Simulation summary

When the etch step (*NH)(*O)2SiF + HF(g) + HF(g) → (*O)2SiF2···*NH2 + HF(g) (HF adding across the Si-N back bond, with a second HF as the proton's relay; NH in place of one of the site's O neighbours) on α-cristobalite SiO₂(101) with 4.9 Q3 silanols per nm² (lateral cell area of 1.63 nm²) is calculated with RPBE//r²SCAN+rVV10 (remark: not checked against measurements; a better way to the gas may need less), the ΔE_des of the gaseous product is 0.48 eV. We ran r²SCAN+rVV10 on the etch step (*Si)(*SiH)2SiH + HCl(g) → (*Si)(*SiH)2SiCl + H2(g) (HCl replacing H) on slab of Si(110) whose top-layer atoms are each capped with one H (periodic slab with a lateral area of 1.25 nm²) (remark: not checked against measurements; includes a rearrangement after desorption) and found that its desorption energy E_des of the volatile product is -0.76 eV.